First-principles data

C3H8N2O (space group P21/c) | HSE06 | computed band gap: 6.5 eV
NpPdPbO6 (space group P-31c) | HSE06 | computed band gap: 2.3 eV